{"compound": "TlP5", "space_group": "Pmc2_1", "method": "r2SCAN", "C44 [GPa]": 12.7, "C55 [GPa]": 16.1, "C66 [GPa]": 3.6}